| Formula | Space group | System | Method | Result |
|---|---|---|---|---|
| AuPdSn₂(112̄0) surface | No. 164 | 8.4 Å film | DFT (PBE) | mean nearest-neighbour distance 2.746 Å; height difference between the highest and lowest nuclei in the film 6.355 Å; minimum interatomic distance 2.681 Å |
| Ti₂Ga | - | slab cut parallel to the (101̄0) plane, about 8 Å thick, with Tl for the outermost Ga | DFT (PBEsol) | mean nearest-neighbour distance 2.568 Å; vertical height h between the lowest and highest atoms 7.132 Å; dNN between a substituted site and the rest of the film 2.715 Å |
| platinum dialuminide (PtAl₂) | No. 140 | (100) facet, 12.2 Å film | DFT (PBE) | mean nearest-neighbour distance 2.580 Å; height difference between the highest and lowest nuclei in the film 10.47 Å; minimum interatomic distance 2.521 Å |
| TaNb3O8 | Cmmm | (010) surface, 10.4 Å film | DFT (r2SCAN) | mean nearest-neighbour distance 1.960 Å; height difference between the highest and lowest nuclei in the film 9.509 Å; minimum interatomic distance 1.846 Å |
| CoAgAl₂(110) surface | No. 123 | 4.0 Å film | DFT (PBEsol) | mean nearest-neighbour distance 2.504 Å; height difference between the highest and lowest nuclei in the film 2.135 Å; minimum interatomic distance 2.405 Å |
| Sb₄Se₃Te₃ | No. 8 | nanosheet, 1 layer | r2SCAN+D3(BJ) | mean nearest-neighbour distance 2.905 Å; vertical height h between the lowest and highest atoms 7.149 Å; unit-cell parameter a 4.140 Å; length of lattice vector b 7.169 Å |
| Ti₂Pt₂GeSi(112̄0) surface | No. 160 | 6.2 Å film | DFT (PBEsol) | mean nearest-neighbour distance 2.472 Å; height difference between the highest and lowest nuclei in the film 4.385 Å; minimum interatomic distance 2.401 Å |
| ZrNbBSi(112̄0) surface | No. 160 | 5.1 Å film | DFT (PBE) | mean nearest-neighbour distance 2.363 Å; height difference between the highest and lowest nuclei in the film 4.029 Å; minimum interatomic distance 2.224 Å |
| MgZn₃O₄(100) surface | No. 44 | 6.9 Å film | DFT (PBEsol) | mean nearest-neighbour distance 1.932 Å; height difference between the highest and lowest nuclei in the film 5.308 Å; minimum interatomic distance 1.875 Å |
| dicobalt silicide (Co₂Si) | No. 62 | (001) facet, 7.0 Å film | DFT (PBEsol) | mean nearest-neighbour distance 2.290 Å; height difference between the highest and lowest nuclei in the film 5.763 Å; minimum interatomic distance 2.225 Å |
| SrSbSe2F | P4/nmm | sheet, 2 layers | r2SCAN+D3(BJ) | mean nearest-neighbour distance 2.584 Å; vertical height h between the lowest and highest atoms 25.60 Å; avg. interlayer spacing 14.30 Å |
| GaSbP₂(010) surface | No. 46 | 9.6 Å film | DFT (PBEsol) | mean nearest-neighbour distance 2.391 Å; height difference between the highest and lowest nuclei in the film 8.701 Å; minimum interatomic distance 2.284 Å |
| Zr₃CN(0001) surface | No. 148 | 21.1 Å film | DFT (PBEsol) | mean nearest-neighbour distance 2.225 Å; height difference between the highest and lowest nuclei in the film 19.55 Å; minimum interatomic distance 2.083 Å |
| CdHgSeTe(112̄0) surface | No. 156 | 4.5 Å film | DFT (PBE) | mean nearest-neighbour distance 2.653 Å; height difference between the highest and lowest nuclei in the film 3.005 Å; minimum interatomic distance 2.599 Å |
| RuNiSi2 | - | (110) film, about 8 Å thick, with V for the outermost Ru | DFT (PBEsol) | mean nearest-neighbour distance 2.404 Å; vertical height h between the lowest and highest atoms 6.282 Å; dNN between a substituted site and the rest of the film 2.488 Å |
| TiVO4 | Pmn21 | (100) surface, 3.7 Å film | DFT (PBEsol) | mean nearest-neighbour distance 1.770 Å; height difference between the highest and lowest nuclei in the film 2.365 Å; minimum interatomic distance 1.748 Å |
| scandium orthoaluminate (ScAlO₃) | No. 161 | (112̄0) facet, 5.1 Å film | DFT (r2SCAN) | mean nearest-neighbour distance 1.883 Å; height difference between the highest and lowest nuclei in the film 4.192 Å; minimum interatomic distance 1.794 Å |
| InGaPAs(010) surface | No. 6 | 10.2 Å film | DFT (PBEsol) | mean nearest-neighbour distance 2.417 Å; height difference between the highest and lowest nuclei in the film 8.948 Å; minimum interatomic distance 2.319 Å |
| cubic dimagnesium stannide(110) surface | - | 9.5 Å film | DFT (PBEsol) | mean nearest-neighbour distance 2.881 Å; height difference between the highest and lowest nuclei in the film 7.379 Å; minimum interatomic distance 2.850 Å |
| SnGeS₄ | No. 10 | nanosheet, 1 layer | PBE+D3(BJ) | mean nearest-neighbour distance 2.461 Å; vertical height h between the lowest and highest atoms 2.919 Å; unit-cell parameter a 3.538 Å; length of lattice vector b 6.144 Å |
| CdPbO2 | P21/m | (010) surface, 8.0 Å film | DFT (PBEsol) | mean nearest-neighbour distance 2.118 Å; height difference between the highest and lowest nuclei in the film 5.687 Å; minimum interatomic distance 2.021 Å |
| SnGeSe2 | P21/m | sheet, 2 layers | rev-vdW-DF2 | mean nearest-neighbour distance 2.644 Å; vertical height h between the lowest and highest atoms 19.79 Å; avg. interlayer spacing 11.33 Å |
| ZrPCl | No. 156 | nanosheet, 1 layer | PBE+D3(BJ) | mean nearest-neighbour distance 2.582 Å; vertical height h between the lowest and highest atoms 3.068 Å; unit-cell parameter a 3.672 Å |
| ThCr2Si2-type BaZn₂P₂(100) surface | - | 7.9 Å film | DFT (r2SCAN) | mean nearest-neighbour distance 2.532 Å; height difference between the highest and lowest nuclei in the film 6.332 Å; minimum interatomic distance 2.296 Å |